Q: What does r2SCAN meta-GGA give for P on the N site (P_N) (next to 3 Hf and 3 Nb) in HfNbN2 [P-6m2, #187] (1 out of 24)?
A: The N(E) within ~0.4 eV of EF is 0.282 states/eV per atom.

Q: What does rVV10 give for Se on the Te site (Se_Te) (next to 1 Pt and 2 Sn) in SnPtS2Te2 [Pm, #6] (Se doping level: 12.5%) (remark: doubtful: it relaxed to a cell whose proportions differ from the given one's by over 8%)?
A: The N(E) within ~0.4 eV of EF is 0.254 states/eV per atom.

Task: estimate the HSE06 hybrid DFT result for neutral Ti on the Cu site (Ti_Cu) in Ti2Rh3Cu [P-3m1, #164] (36-atom host supercell).
Answer: N(E) within ~0.4 eV of EF 0.422 states/eV per atom

Task: estimate the PBEsol+D3(BJ) result for Bi2In2STe5 [P2/m].
Answer: N(E) within ~0.4 eV of EF 0.413 states/eV per atom